* SiH2OCH(CH2N(CH3)2)(CH3) on the Ni-terminated δ-Ni2Si(100) surface (b < a < c): rev-vdW-DF2 d_min(N–Ni), adsorbate N to surface Ni 2.06 Å, d_min(Si–Ni), adsorbate Si to surface Ni 2.26 Å, d_min(H–Ni), adsorbate H to surface Ni 1.58 Å, r_max(C–C), adsorbate-internal bonds 1.53 Å, longest carbon-nitrogen bond length in the adsorbate 1.50 Å, intra-adsorbate C–O bond length 1.42 Å
* (CH3)2NNH2 adsorbed on Ni(111): rev-vdW-DF2 d_min(N–Ni), adsorbate N to surface Ni 1.99 Å, intra-adsorbate C–N bond length 1.48 Å, nitrogen–nitrogen bond length in the adsorbate 1.49 Å